Simulation summary

At the r²SCAN level, the (101) surface of tetragonal Mn3Co4Si (I4/mmm) (terminated by a half-occupied layer of Mn, with Co, Mn, Co and Si beneath) shows a direction-averaged surface stress (tensile positive) of 0.5 N/m.

At the r2SCAN+rVV10 with HSE06 band edges level, antisite Al on the Sb sublattice (Al_Sb) in monoclinic Cs3Al2Sb3 (P2_1/m) (site multiplicity 2, Wyckoff letter e, coordinates 0.32 0.25 0.46) shows a (1+/2+) level relative to the valence band maximum of 0.24 eV, a (1+/2+) level's depth below the conduction band minimum of 1.02 eV, a (0/1+) level relative to the valence band maximum of 0.46 eV, a (0/1+) level's depth below the conduction band minimum of 0.80 eV, a (1-/0) level relative to the valence band maximum of 0.94 eV and a (1-/0) level's depth below the conduction band minimum of 0.32 eV.